First-principles data

| compound | space group | theory | result |
|---|---|---|---|
| rhombohedral La4Ir2Ag | R-3m | r²SCAN+rVV10 | Bader partial charge averaged over La sites 1.21 e; Bader partial charge averaged over Ir sites -1.93 e; Bader partial charge averaged over Ag sites -0.98 e |
| tetragonal Mn2Ni | I41/amd | r2SCAN | Bader partial charge averaged over Mn sites 0.32 e; Bader partial charge averaged over Ni sites -0.64 e |
| orthorhombic CrSO4 | Cmcm | r²SCAN+U | Bader partial charge averaged over Cr sites 1.61 e; Bader partial charge averaged over S sites 4.10 e; Bader partial charge averaged over O sites -1.43 e |
| rhombohedral Pd3Sn2Se2 | R-3m | r2SCAN | Bader partial charge averaged over Pd sites -0.19 e; Bader partial charge averaged over Sn sites 0.76 e; Bader partial charge averaged over Se sites -0.48 e |
| Rh3Pt4Zn2 | C2/m | r2SCAN | Bader partial charge averaged over Rh sites 0.04 e; Bader partial charge averaged over Pt sites -0.37 e; Bader partial charge averaged over Zn sites 0.68 e |
| monoclinic K3Cr2HfSe6 | C2/m | r²SCAN+rVV10 | Bader partial charge averaged over K sites 0.78 e; Bader partial charge averaged over Cr sites 1.23 e; Bader partial charge averaged over Hf sites 2.13 e; Bader partial charge averaged over Se sites -1.15 e |
| orthorhombic Y3Fe2Si3 | Cmcm | r2SCAN | Bader partial charge averaged over Y sites 1.57 e; Bader partial charge averaged over Fe sites -0.38 e; Bader partial charge averaged over Si sites -1.32 e |
| D022 HfAl3 | - | r2SCAN | Bader partial charge averaged over Hf sites 0.74 e; Bader partial charge averaged over Al sites -0.25 e |
| tetragonal Sm2InGe2 | P4/mbm | r2SCAN | Bader partial charge averaged over Sm sites 1.41 e; Bader partial charge averaged over In sites -0.36 e; Bader partial charge averaged over Ge sites -1.23 e |
| orthorhombic Ca2CuAlO5 | Ima2 | r2SCAN | Bader partial charge averaged over Ca sites 1.59 e; Bader partial charge averaged over Cu sites 1.40 e; Bader partial charge averaged over Al sites 2.55 e; Bader partial charge averaged over O sites -1.43 e |
| Cd2PtBr8 | C2/m | r²SCAN+rVV10 | Bader partial charge averaged over Cd sites 1.04 e; Bader partial charge averaged over Pt sites 0.64 e; Bader partial charge averaged over Br sites -0.34 e |
| orthorhombic Ta4Ge2C | Pbam | r2SCAN | Bader partial charge averaged over Ta sites 1.03 e; Bader partial charge averaged over Ge sites -1.05 e; Bader partial charge averaged over C sites -2.02 e |
| orthorhombic NiCu5Ga2 | Pbam | r2SCAN | Bader partial charge averaged over Ni sites -0.22 e; Bader partial charge averaged over Cu sites -0.07 e; Bader partial charge averaged over Ga sites 0.28 e |
| Cs3KPu2Br9 | P-1 | r²SCAN+U | Bader partial charge averaged over Cs sites 0.89 e; Bader partial charge averaged over K sites 0.83 e; Bader partial charge averaged over Pu sites 1.74 e; Bader partial charge averaged over Br sites -0.78 e |
| orthorhombic Sc2GaGe2 | Immm | r2SCAN | Bader partial charge averaged over Sc sites 1.50 e; Bader partial charge averaged over Ga sites -0.40 e; Bader partial charge averaged over Ge sites -1.30 e |
| orthorhombic Ca(NH3)2(BH4)2 | Pbcn | r²SCAN+rVV10 | Bader partial charge averaged over Ca sites 1.61 e; Bader partial charge averaged over B sites 1.77 e; Bader partial charge averaged over N sites -1.20 e; Bader partial charge averaged over H sites -0.20 e |
| YRhO3 | C2/c | r2SCAN | Bader partial charge averaged over Y sites 2.24 e; Bader partial charge averaged over Rh sites 1.32 e; Bader partial charge averaged over O sites -1.19 e |
| orthorhombic IrPdB | Fdd2 | r2SCAN | Bader partial charge averaged over Ir sites -0.32 e; Bader partial charge averaged over Pd sites 0.05 e; Bader partial charge averaged over B sites 0.27 e |
| PaTl3Po4 | Cmmm | r²SCAN+rVV10 | Bader partial charge averaged over Pa sites 1.71 e; Bader partial charge averaged over Tl sites 0.38 e; Bader partial charge averaged over Po sites -0.72 e |
| orthorhombic Ca2LaAg4 | Immm | r2SCAN | Bader partial charge averaged over Ca sites 1.33 e; Bader partial charge averaged over La sites 1.52 e; Bader partial charge averaged over Ag sites -1.05 e |
| tetragonal La2Ir3CuGe4 | P-4m2 | r2SCAN | Bader partial charge averaged over La sites 1.62 e; Bader partial charge averaged over Ir sites -1.23 e; Bader partial charge averaged over Cu sites -0.03 e; Bader partial charge averaged over Ge sites 0.12 e |
| monoclinic Lu2Cr2C3 | C2/m | r2SCAN | Bader partial charge averaged over Lu sites 1.70 e; Bader partial charge averaged over Cr sites 0.98 e; Bader partial charge averaged over C sites -1.78 e |
| triclinic Cu2Co(AsO4)2 | P-1 | r²SCAN+U | Bader partial charge averaged over Cu sites 1.31 e; Bader partial charge averaged over Co sites 1.45 e; Bader partial charge averaged over As sites 2.81 e; Bader partial charge averaged over O sites -1.21 e |
| trigonal PbAlTeO6 | P-31c | r2SCAN | Bader partial charge averaged over Pb sites 1.82 e; Bader partial charge averaged over Al sites 2.59 e; Bader partial charge averaged over Te sites 3.43 e; Bader partial charge averaged over O sites -1.31 e |
| tetragonal CoNi2Zn4 | I4/mmm | r2SCAN | Bader partial charge averaged over Co sites -0.21 e; Bader partial charge averaged over Ni sites -0.28 e; Bader partial charge averaged over Zn sites 0.19 e |
| U3Np2P2 | C2/m | r2SCAN | Bader partial charge averaged over U sites 0.73 e; Bader partial charge averaged over Np sites 0.30 e; Bader partial charge averaged over P sites -1.39 e |
| monoclinic La2RhCu | P21/m | r2SCAN | Bader partial charge averaged over La sites 1.25 e; Bader partial charge averaged over Rh sites -1.57 e; Bader partial charge averaged over Cu sites -0.93 e |
| monoclinic Rb3GdI6 | C2 | r²SCAN+rVV10 | Bader partial charge averaged over Rb sites 0.83 e; Bader partial charge averaged over Gd sites 1.91 e; Bader partial charge averaged over I sites -0.73 e |
| Tl3La2YSe6 | C2/m | r²SCAN+rVV10 | Bader partial charge averaged over Tl sites 0.56 e; Bader partial charge averaged over La sites 1.83 e; Bader partial charge averaged over Y sites 1.95 e; Bader partial charge averaged over Se sites -1.22 e |
| orthorhombic Ta3WSe2S6 | Imm2 | r²SCAN+rVV10 | Bader partial charge averaged over Ta sites 1.78 e; Bader partial charge averaged over W sites 1.47 e; Bader partial charge averaged over Se sites -0.75 e; Bader partial charge averaged over S sites -0.89 e |
| orthorhombic YAg5Zn7 | Imm2 | r2SCAN | Bader partial charge averaged over Y sites 1.71 e; Bader partial charge averaged over Ag sites -0.41 e; Bader partial charge averaged over Zn sites 0.05 e |
| tetragonal EuRh2As2 | I4/mmm | r2SCAN | Bader partial charge averaged over Eu sites 1.36 e; Bader partial charge averaged over Rh sites -0.28 e; Bader partial charge averaged over As sites -0.40 e |